crystal & symmetry & system & theory & D(E) averaged from about 0.4 eV below to about 0.4 eV above E$_F$ [states/eV per atom] \\
\hline
Hf$_2$Nb$_2$In & I4/mmm & Zn-on-In substitution, substituted fraction x = 1/5 & HSE06 & 0.722 \\